formula  symmetry  method  remark  energy relative to the Pmm2 order with 57% unlike pairs [meV/atom]
Mo2ReSnS8  Amm2  DFT-r2SCAN  doubtful: it includes the strain energy of another functional's geometry  -7.347